MnPtSb (P-43m, cubic)
functional: PET-OMat-S (machine-learned potential)
arithmetic mean of the Voigt and Reuss shear moduli: 25.31 GPa
VRH-averaged elastic modulus E: 70.03 GPa
maximum zone-centre vibrational frequency of the computational cell: 201.2 1/cm
energy per atom referenced to the F-43m atomic arrangement: 184.4 meV per atom
Poisson's ratio ν$_{H}$ in the Hill approximation: 0.384
speed of sound (longitudinal, polycrystalline): 3.671 km s⁻¹

Co2Ni2SnSi7 (Fmm2)
functional: PET-OMat-S (machine-learned potential)
arithmetic mean of the Voigt and Reuss shear moduli: 48.91 GPa
VRH-averaged elastic modulus E: 132.2 GPa